Simulation summary

With transition-state theory on r²SCAN+rVV10, we obtain for the reaction Ge-S + HF → Ge-F + H-S of one molecule with one Ge-S bond in glassy GeS₂ (attack on the Ge of an GeS4 unit at one 2.25 Å bond chosen for a low saddle point, leaving S shared by 2 Ge with a bridging angle of 104°) (remark: not checked against measurements; a learned potential made the glass; other bonds change too; the highest of 2 saddles; rough, as the saddle's unstable mode wasn't resolved; a higher saddle may lie on the way; no tunnelling or back reaction) a log10 of the attempt frequency in s⁻¹ at 25 °C, including the zero-point energy factor of 12.5, a common logarithm of the rate constant in s⁻¹ at T = 400 °C, given a molecule neighboring the bond of 11.1, a log10 of the attempt frequency in s⁻¹ at 400 °C, including the zero-point energy factor of 12.5, a common logarithm of the rate constant in s⁻¹ at T = 900 °C, given a molecule neighboring the bond of 11.7 and a log10 of the attempt frequency in s⁻¹ at 900 °C, including the zero-point energy factor of 12.5. Calculations on the reaction Si-CH3 + HF → Si-F + CH4 of one molecule with one Si-CH3 bond in organosilicate glass (SiCOH) with one methyl group to each Si (modelled as Si22C22O33H66) (at one 1.84 Å bond picked as typical, with the attacked Si bonded to 3 O and 1 C, and the leaving C to 3 H and 1 Si at angles of 110°, 111° and 113° to the bond) with transition-state theory on r²SCAN+rVV10 (remark: not checked against measurements; the glass is a bond-switching model; no tunnelling or back reaction) yield a log10 of the attempt frequency in s⁻¹ at 25 °C, including the zero-point energy factor of 13.4, a common logarithm of the rate constant in s⁻¹ at T = 400 °C, given a molecule neighboring the bond of -2.2, a log10 per-bond rate (s⁻¹, equilibrated with 1 bar of gas, 400 °C) of -5.3, a log10 of the attempt frequency in s⁻¹ at 400 °C, including the zero-point energy factor of 12.5, a common logarithm of the rate constant in s⁻¹ at T = 900 °C, given a molecule neighboring the bond of 3.8 and a log10 per-bond rate (s⁻¹, equilibrated with 1 bar of gas, 900 °C) of -0.8. Calculations on the reaction Al-O + NH3 → Al-NH2 + H-O of one molecule with one Al-O bond in amorphous Al2O3 (at one 1.77 Å bond picked as typical, with the attacked Al bonded to 4 O, and the leaving O to 3 Al at angles of 115° and 118° to the bond) with transition-state theory on r²SCAN+rVV10 (remark: not checked against measurements; a learned potential made the glass; other bonds change too; includes the molecule's move from another atom, where it may react more easily; rough, as the saddle's unstable mode wasn't resolved; the attacked bond doesn't fully break; a higher saddle may lie on the way; no tunnelling or back reaction) yield a log10 of the attempt frequency in s⁻¹ at 25 °C, including the zero-point energy factor of 13.3, a log10 of the attempt frequency in s⁻¹ at 400 °C, including the zero-point energy factor of 13.1 and a log10 of the attempt frequency in s⁻¹ at 900 °C, including the zero-point energy factor of 13.0. With transition-state theory on r²SCAN+rVV10, we obtain for the reaction Si-F + HF → Si-F + HF of one molecule with one Si-F bond in fluorinated silica glass (SiOF) at 7 at.% F (simulated as Si₃₆F₈O₆₈) (at one 1.58 Å bond picked for a low transition state, with the attacked Si bonded to F at 1.58, O at 1.60, O at 1.61 and O at 1.61 Å, and the leaving F to Si at 1.58 Å, the 2nd of 2 such) (remark: not checked against measurements; the glass is a bond-switching model; no tunnelling or back reaction) a log10 of the attempt frequency in s⁻¹ at 25 °C, including the zero-point energy factor of 13.0, a common logarithm of the rate constant in s⁻¹ at T = 400 °C, given a molecule neighboring the bond of 0.9, a log10 per-bond rate (s⁻¹, equilibrated with 1 bar of gas, 400 °C) of -2.1, a log10 of the attempt frequency in s⁻¹ at 400 °C, including the zero-point energy factor of 12.2, a common logarithm of the rate constant in s⁻¹ at T = 900 °C, given a molecule neighboring the bond of 5.4 and a log10 per-bond rate (s⁻¹, equilibrated with 1 bar of gas, 900 °C) of 1.3. Calculations on the reaction Si-O + H2 → Si-H + H-O of one molecule with one Si-O bond in Si₃₂P₄O₇₄ supercell representing PSG with Si/P = 8 (attack at the Si of one SiO4 unit, 1.63 Å bond picked for low final-state energy, leaving O shared by 2 Si with a bridging angle of 156°) with transition-state theory on r²SCAN+rVV10 (remark: not checked against measurements; the glass is a bond-switching model; no tunnelling or back reaction) yield a log10 of the attempt frequency in s⁻¹ at 25 °C, including the zero-point energy factor of 12.9, a common logarithm of the rate constant in s⁻¹ at T = 400 °C, given a molecule neighboring the bond of -4.5, a log10 per-bond rate (s⁻¹, equilibrated with 1 bar of gas, 400 °C) of -12.9, a log10 of the attempt frequency in s⁻¹ at 400 °C, including the zero-point energy factor of 12.6, a common logarithm of the rate constant in s⁻¹ at T = 900 °C, given a molecule neighboring the bond of 2.6 and a log10 per-bond rate (s⁻¹, equilibrated with 1 bar of gas, 900 °C) of -4.6. With transition-state theory on r²SCAN+rVV10, we obtain for the reaction Si-O + HCl → Si-Cl + H-O of one molecule with one Si-O bond in organosilicate glass (SiCOH) with 25% of the bridging O atoms replaced by CH₂ (Si₃₂C₁₆O₄₈H₃₂ supercell) (attack at the Si of one SiO3C1 unit, 1.63 Å bond taken as typical, leaving O shared by 2 Si with a bridging angle of 140°) (remark: not checked against measurements; the glass is a bond-switching model; the attacked bond doesn't fully break; no tunnelling or back reaction) a log10 of the attempt frequency in s⁻¹ at 25 °C, including the zero-point energy factor of 11.2, a common logarithm of the rate constant in s⁻¹ at T = 400 °C, given a molecule neighboring the bond of -1.5, a log10 per-bond rate (s⁻¹, equilibrated with 1 bar of gas, 400 °C) of -6.0, a log10 of the attempt frequency in s⁻¹ at 400 °C, including the zero-point energy factor of 11.8, a common logarithm of the rate constant in s⁻¹ at T = 900 °C, given a molecule neighboring the bond of 4.4 and a log10 per-bond rate (s⁻¹, equilibrated with 1 bar of gas, 900 °C) of -1.0. Calculations on the reaction Si-O + NH3 → Si-NH2 + H-O of one molecule with one Si-O bond in glassy MgSiO₃ (one site chosen for a low-lying TS, bond length 1.65 Å, attacked Si neighbors: 4 O, leaving O neighbors: 1 Si + 2 Mg, angles to the bond: 93°, 113°) with transition-state theory on r²SCAN+rVV10 (remark: not checked against measurements; a learned potential made the glass; other bonds change too; the highest of 2 saddles; includes the molecule's move from another atom, where it may react more easily; rough, as the saddle's unstable mode wasn't resolved; no tunnelling or back reaction) yield a log10 of the attempt frequency in s⁻¹ at 25 °C, including the zero-point energy factor of 12.8, a log10 of the attempt frequency in s⁻¹ at 400 °C, including the zero-point energy factor of 12.7 and a log10 of the attempt frequency in s⁻¹ at 900 °C, including the zero-point energy factor of 12.7. With transition-state theory on r²SCAN+rVV10, we obtain for the reaction Al-N + NH3 → Al-NH2 + H-N of one molecule with one Al-N bond in glassy AlN (one typical site with d(Al–N) = 1.84 Å, CN(attacked Al) = 4 N, CN(leaving N) = 4 Al, ∠Al–N–Al = 85°, 126° and 129° to this bond) (remark: not checked against measurements; a learned potential made the glass; other bonds change too; the attacked bond doesn't fully break; no tunnelling or back reaction) a log10 of the attempt frequency in s⁻¹ at 25 °C, including the zero-point energy factor of 15.2, a log10 of the attempt frequency in s⁻¹ at 400 °C, including the zero-point energy factor of 14.0 and a log10 of the attempt frequency in s⁻¹ at 900 °C, including the zero-point energy factor of 13.6. With transition-state theory on r²SCAN+rVV10, we obtain for the reaction Si-C + H2 → Si-H + H-C of one molecule with one Si-C bond in hydrogenated amorphous SiC with 42 atomic percent hydrogen (simulated as Si₄₀C₄₄H₆₀) (at one 1.94 Å bond picked for a low transition state, with the attacked Si bonded to 3 C and 1 Si, and the leaving C to 1 H and 3 Si at angles of 105°, 111° and 112° to the bond) (remark: not checked against measurements; the glass is a bond-switching model; other bonds change too; no tunnelling or back reaction) a log10 of the attempt frequency in s⁻¹ at 900 °C, including the zero-point energy factor of 12.5. Calculations on the reaction P-O + H2 → P-H + H-O of one molecule with one P-O bond in borophosphosilicate glass (BPSG) with 3 B and 2 P atoms per 14 Si atoms (Si₂₈B₆P₄O₇₅ cell) (attack at P 4-fold coordinated by O, leaving O linked to 1 P and 1 Si with a 163° bond angle, one 1.57 Å bond chosen for low product energy) with transition-state theory on r²SCAN+rVV10 (remark: not checked against measurements; the glass is a bond-switching model; the highest of 2 saddles; the H passes by way of another atom; a higher saddle may lie on the way; no tunnelling or back reaction) yield a log10 of the attempt frequency in s⁻¹ at 900 °C, including the zero-point energy factor of 10.7. Calculations on the reaction Si-H + H2 → Si-H + H2 of one molecule with one Si-H bond in hydrogenated amorphous SiCN with 39 atomic percent hydrogen (simulated as Si₃₆N₂₂C₂₈H₅₄) (at a representative 1.48 Å Si–H bond, with the attacked Si coordinated by 1 H, 1 N and 2 C, and the leaving H by 1 Si) with transition-state theory on r²SCAN+rVV10 (remark: not checked against measurements; the glass is a bond-switching model; other bonds change too; no tunnelling or back reaction) yield a log10 of the attempt frequency in s⁻¹ at 900 °C, including the zero-point energy factor of 9.8. Calculations on the reaction Si-C + H2 → Si-H + H-C of one molecule with one Si-C bond in amorphous Si₄₀O₄₀N₁₈C₁₀H₁₄ cell representing SiOCN with 11 at.% H (at one 1.93 Å bond picked as typical, with the attacked Si bonded to 1 O, 1 N and 2 C, and the leaving C to 4 Si at angles of 102°, 107° and 113° to the bond) with transition-state theory on r²SCAN+rVV10 (remark: not checked against measurements; the glass is a bond-switching model; other bonds change too; no tunnelling or back reaction) yield a log10 of the attempt frequency in s⁻¹ at 25 °C, including the zero-point energy factor of 13.8, a common logarithm of the rate constant in s⁻¹ at T = 400 °C, given a molecule neighboring the bond of 6.0, a log10 per-bond rate (s⁻¹, equilibrated with 1 bar of gas, 400 °C) of -15.1, a log10 of the attempt frequency in s⁻¹ at 400 °C, including the zero-point energy factor of 13.3, a common logarithm of the rate constant in s⁻¹ at T = 900 °C, given a molecule neighboring the bond of 8.9 and a log10 per-bond rate (s⁻¹, equilibrated with 1 bar of gas, 900 °C) of -6.0. Calculations on the reaction Si-O + HCl → Si-Cl + H-O of one molecule with one Si-O bond in methylated silica glass (SiCOH) with three Si atoms per methyl group (simulation cell Si₃₀C₁₀O₅₅H₃₀) (site selected as typical, Si–O distance 1.62 Å, first shell of 4 O for the attacked Si and 2 Si for the leaving O, Si–O–Si = 132°) with transition-state theory on r²SCAN+rVV10 (remark: not checked against measurements; the glass is a bond-switching model; the highest of 2 saddles; no tunnelling or back reaction) yield a log10 of the attempt frequency in s⁻¹ at 25 °C, including the zero-point energy factor of 11.2, a common logarithm of the rate constant in s⁻¹ at T = 400 °C, given a molecule neighboring the bond of -1.7, a log10 per-bond rate (s⁻¹, equilibrated with 1 bar of gas, 400 °C) of -6.1, a log10 of the attempt frequency in s⁻¹ at 400 °C, including the zero-point energy factor of 11.7, a common logarithm of the rate constant in s⁻¹ at T = 900 °C, given a molecule neighboring the bond of 4.2 and a log10 per-bond rate (s⁻¹, equilibrated with 1 bar of gas, 900 °C) of -1.0. Calculations on the reaction Si-O + H2O → Si-OH + H-O of one molecule with one Si-O bond in borosilicate glass (Si₃₀B₈O₇₂ model, Si:B = 15:4) (at one 1.63 Å bond picked for a low transition state and for a low product, with the attacked Si bonded to 4 O, and the leaving O to 1 B and 1 Si at an angle of 137° to the bond) with transition-state theory on r²SCAN+rVV10 (remark: not checked against measurements; the glass is a bond-switching model; no tunnelling or back reaction) yield a log10 of the attempt frequency in s⁻¹ at 900 °C, including the zero-point energy factor of 11.9. Calculations on the reaction Si-N + H2S → Si-SH + H-N of one molecule with one Si-N bond in glassy Si₃N₄ (representative scissile bond of 1.81 Å, attacked Si center 4-fold coordinated by N, departing N 3-fold by Si, angled 114° and 125° from that bond) with transition-state theory on r²SCAN+rVV10 (remark: not checked against measurements; a learned potential made the glass; other bonds change too; the highest of 2 saddles; includes the molecule's move from another atom, where it may react more easily; a higher saddle may lie on the way; no tunnelling or back reaction) yield a log10 of the attempt frequency in s⁻¹ at 25 °C, including the zero-point energy factor of 12.3, a common logarithm of the rate constant in s⁻¹ at T = 400 °C, given a molecule neighboring the bond of 5.0, a log10 of the attempt frequency in s⁻¹ at 400 °C, including the zero-point energy factor of 12.7, a common logarithm of the rate constant in s⁻¹ at T = 900 °C, given a molecule neighboring the bond of 8.4 and a log10 of the attempt frequency in s⁻¹ at 900 °C, including the zero-point energy factor of 12.9. Calculations on the reaction Si-N + NH3 → Si-NH2 + H-N of one molecule with one Si-N bond in amorphous Si₂₈B₂₄N₅₄C₈H₁₀ cell representing SiBCN with 8 at.% H (attack at Si bearing 3 N and 1 C, one 1.67 Å bond chosen as representative, leaving N attached to 3 Si with its other bonds 124° and 140° from it) with transition-state theory on r²SCAN+rVV10 (remark: not checked against measurements; the glass is a bond-switching model; other bonds change too; the attacked bond doesn't fully break; no tunnelling or back reaction) yield a log10 of the attempt frequency in s⁻¹ at 25 °C, including the zero-point energy factor of 15.4, a log10 of the attempt frequency in s⁻¹ at 400 °C, including the zero-point energy factor of 14.3 and a log10 of the attempt frequency in s⁻¹ at 900 °C, including the zero-point energy factor of 14.0. With transition-state theory on r²SCAN+rVV10, we obtain for the reaction Si-O + H2 → Si-H + H-O of one molecule with one Si-O bond in glassy SiO₂ (attack on the Si of an SiO4 unit at one 1.62 Å bond chosen for a low saddle point, leaving O shared by 2 Si with a bridging angle of 132°) (remark: not checked against measurements; a learned potential made the glass; no tunnelling or back reaction) a log10 of the attempt frequency in s⁻¹ at 25 °C, including the zero-point energy factor of 11.0, a common logarithm of the rate constant in s⁻¹ at T = 400 °C, given a molecule neighboring the bond of -5.2, a log10 per-bond rate (s⁻¹, equilibrated with 1 bar of gas, 400 °C) of -9.1, a log10 of the attempt frequency in s⁻¹ at 400 °C, including the zero-point energy factor of 11.0, a common logarithm of the rate constant in s⁻¹ at T = 900 °C, given a molecule neighboring the bond of 1.5 and a log10 per-bond rate (s⁻¹, equilibrated with 1 bar of gas, 900 °C) of -2.4. Calculations on the reaction Ti-O + H2O → Ti-OH + H-O of one molecule with one Ti-O bond in glassy TiSi₂O₆ (attack at Ti with 4 O nearest neighbors, breaking a typical 1.81 Å bond to O, which has 1 Si and 1 Ti as neighbors and a bond angle of 155°) with transition-state theory on r²SCAN+rVV10 (remark: not checked against measurements; a learned potential made the glass; other bonds change too; the attacked bond doesn't fully break; no tunnelling or back reaction) yield a log10 of the attempt frequency in s⁻¹ at 25 °C, including the zero-point energy factor of 14.7, a log10 of the attempt frequency in s⁻¹ at 400 °C, including the zero-point energy factor of 13.6 and a log10 of the attempt frequency in s⁻¹ at 900 °C, including the zero-point energy factor of 13.3. With transition-state theory on r²SCAN+rVV10, we obtain for the reaction Si-Si + HF → Si-F + H-Si of one molecule with one Si-Si bond in amorphous SiOₓ with x = 1.75 (modelled as Si40O70) (at one 2.32 Å bond picked as typical, with the attacked Si bonded to 3 O and 1 Si, and the leaving Si to 2 O and 2 Si at angles of 106°, 106° and 117° to the bond) (remark: not checked against measurements; the glass is a bond-switching model; other bonds change too; no tunnelling or back reaction) a log10 of the attempt frequency in s⁻¹ at 900 °C, including the zero-point energy factor of 13.2. With transition-state theory on r²SCAN+rVV10, we obtain for the reaction Si-N + HBr → Si-Br + H-N of one molecule with one Si-N bond in glassy Si₂N₂O (single bond of length 1.72 Å chosen for a low saddle-point energy, nearest neighbours 1 O and 3 N for the attacked Si and 3 Si for the leaving N, angles to the bond at the latter 87° and 122°) (remark: not checked against measurements; a learned potential made the glass; the highest of 2 saddles; the attacked bond doesn't fully break; no tunnelling or back reaction) a log10 of the attempt frequency in s⁻¹ at 25 °C, including the zero-point energy factor of 13.6, a common logarithm of the rate constant in s⁻¹ at T = 400 °C, given a molecule neighboring the bond of 11.5, a log10 per-bond rate (s⁻¹, equilibrated with 1 bar of gas, 400 °C) of -0.1, a log10 of the attempt frequency in s⁻¹ at 400 °C, including the zero-point energy factor of 13.0, a common logarithm of the rate constant in s⁻¹ at T = 900 °C, given a molecule neighboring the bond of 12.0 and a log10 per-bond rate (s⁻¹, equilibrated with 1 bar of gas, 900 °C) of 2.1. Calculations on the reaction Si-CH3 + HF → Si-F + CH4 of one molecule with one Si-CH3 bond in porous OSG (SiCOH) with CH3/Si = 2/3 (Si₂₇C₁₈O₄₅H₅₄ cell) (at one 1.84 Å bond picked for a low transition state, with the attacked Si bonded to O at 1.62, O at 1.62, O at 1.63 and C at 1.84 Å, and the leaving C to H at 1.09, H at 1.10, H at 1.10 and Si at 1.84 Å at angles of 110°, 111° and 111° to the bond) with transition-state theory on r²SCAN+rVV10 (remark: not checked against measurements; the glass is a bond-switching model; no tunnelling or back reaction) yield a log10 of the attempt frequency in s⁻¹ at 900 °C, including the zero-point energy factor of 12.6. With transition-state theory on r²SCAN+rVV10, we obtain for the reaction Si-Si + H2O → Si-OH + H-Si of one molecule with one Si-Si bond in amorphous hydrogenated silicon-rich nitride (SiN:H) with 13 atomic percent hydrogen (simulation cell Si₅₂N₅₆H₁₆) (at a 2.5 Å bond chosen as representative, where the Si under attack is bound to 3 N and 1 Si and the departing Si to 3 N and 1 Si, the latter's back bonds at 81°, 109° and 133° to the bond) (remark: not checked against measurements; the glass is a bond-switching model; the attacked bond doesn't fully break; no tunnelling or back reaction) a log10 of the attempt frequency in s⁻¹ at 900 °C, including the zero-point energy factor of 11.9. With transition-state theory on r²SCAN+rVV10, we obtain for the reaction Nb-O + H2O → Nb-OH + H-O of one molecule with one Nb-O bond in amorphous Nb2O5 (at one 1.86 Å bond picked for a low transition state and for a low product, with the attacked Nb bonded to 5 O, and the leaving O to 2 Nb at an angle of 110° to the bond) (remark: not checked against measurements; a learned potential made the glass; other bonds change too; the attacked bond doesn't fully break; no tunnelling or back reaction) a log10 of the attempt frequency in s⁻¹ at 25 °C, including the zero-point energy factor of 14.5, a log10 of the attempt frequency in s⁻¹ at 400 °C, including the zero-point energy factor of 13.4 and a log10 of the attempt frequency in s⁻¹ at 900 °C, including the zero-point energy factor of 13.1. With transition-state theory on r²SCAN+rVV10, we obtain for the reaction B-N + NH3 → B-NH2 + H-N of one molecule with one B-N bond in amorphous sp² network of BN (local geometry of one bond selected for a low transition state: length 1.48 Å, B–N–B angles involving it 102° and 143°, 3 N nearest neighbours at the attacked B, 3 B at the leaving N) (remark: not checked against measurements; the glass is a bond-switching model; the highest of 2 saddles; rough, as the saddle's unstable mode wasn't resolved; no tunnelling or back reaction) a log10 of the attempt frequency in s⁻¹ at 900 °C, including the zero-point energy factor of 13.3. Calculations on the reaction Ga-O + H2 → Ga-H + H-O of one molecule with one Ga-O bond in glassy InGaZnO₄ (at one 2.11 Å bond picked as typical, with the attacked Ga bonded to 5 O, and the leaving O to 1 Zn, 2 In and 1 Ga at angles of 98°, 110° and 139° to the bond) with transition-state theory on r²SCAN+rVV10 (remark: not checked against measurements; a learned potential made the glass; other bonds change too; reducing the cations instead may be far more favourable; no tunnelling or back reaction) yield a log10 of the attempt frequency in s⁻¹ at 25 °C, including the zero-point energy factor of 11.1, a log10 of the attempt frequency in s⁻¹ at 400 °C, including the zero-point energy factor of 11.6 and a log10 of the attempt frequency in s⁻¹ at 900 °C, including the zero-point energy factor of 11.7. With transition-state theory on r²SCAN+rVV10, we obtain for the reaction Hf-O + CH3OH → Hf-OCH3 + H-O of one molecule with one Hf-O bond in amorphous HfO2 (at one 2.2 Å bond picked as typical, with the attacked Hf bonded to 8 O, and the leaving O to 3 Hf at angles of 103° and 144° to the bond) (remark: not checked against measurements; a learned potential made the glass; other bonds change too; includes the molecule's move from another atom, where it may react more easily; the attacked bond doesn't fully break; no tunnelling or back reaction) a log10 of the attempt frequency in s⁻¹ at 25 °C, including the zero-point energy factor of 14.7, a log10 of the attempt frequency in s⁻¹ at 400 °C, including the zero-point energy factor of 14.1 and a log10 of the attempt frequency in s⁻¹ at 900 °C, including the zero-point energy factor of 14.0. Calculations on the reaction Si-O + HCl → Si-Cl + H-O of one molecule with one Si-O bond in amorphous SiOC (9 at.% C, no H, modeled as Si₄₂C₁₀O₆₄) (one site selected for low final-state energy, d(Si–O) = 1.68 Å, ∠Si–O–Si = 125°, attacked Si with 3 O and 1 C neighbors, leaving O with 2 Si) with transition-state theory on r²SCAN+rVV10 (remark: not checked against measurements; the glass is a bond-switching model; no tunnelling or back reaction) yield a log10 of the attempt frequency in s⁻¹ at 25 °C, including the zero-point energy factor of 12.4, a common logarithm of the rate constant in s⁻¹ at T = 400 °C, given a molecule neighboring the bond of 6.6, a log10 per-bond rate (s⁻¹, equilibrated with 1 bar of gas, 400 °C) of 3.7, a log10 of the attempt frequency in s⁻¹ at 400 °C, including the zero-point energy factor of 11.9, a common logarithm of the rate constant in s⁻¹ at T = 900 °C, given a molecule neighboring the bond of 8.7 and a log10 per-bond rate (s⁻¹, equilibrated with 1 bar of gas, 900 °C) of 4.6. Calculations on the reaction Ta-O + H2O → Ta-OH + H-O of one molecule with one Ta-O bond in glassy Ta₂O₅ (representative scissile bond of 2.05 Å, attacked Ta center 6-fold coordinated by O, departing O 3-fold by Ta, angled 108° and 124° from that bond) with transition-state theory on r²SCAN+rVV10 (remark: not checked against measurements; a learned potential made the glass; other bonds change too; rough, as the saddle's unstable mode wasn't resolved; the attacked bond doesn't fully break; a higher saddle may lie on the way; no tunnelling or back reaction) yield a log10 of the attempt frequency in s⁻¹ at 25 °C, including the zero-point energy factor of 13.6, a log10 of the attempt frequency in s⁻¹ at 400 °C, including the zero-point energy factor of 13.2 and a log10 of the attempt frequency in s⁻¹ at 900 °C, including the zero-point energy factor of 13.0. With transition-state theory on r²SCAN+rVV10, we obtain for the reaction Si-O + HF → Si-F + H-O of one molecule with one Si-O bond in glassy Hf₂Si₂O₅N₂ (at one 1.6 Å bond picked for a low transition state, with the attacked Si bonded to 3 O and 1 N, and the leaving O to 1 Si and 1 Hf at an angle of 137° to the bond) (remark: not checked against measurements; a learned potential made the glass; other bonds change too; the highest of 2 saddles; includes the molecule's move from another atom, where it may react more easily; the attacked bond doesn't fully break; no tunnelling or back reaction) a log10 of the attempt frequency in s⁻¹ at 25 °C, including the zero-point energy factor of 11.9, a log10 of the attempt frequency in s⁻¹ at 400 °C, including the zero-point energy factor of 12.5 and a log10 of the attempt frequency in s⁻¹ at 900 °C, including the zero-point energy factor of 12.7.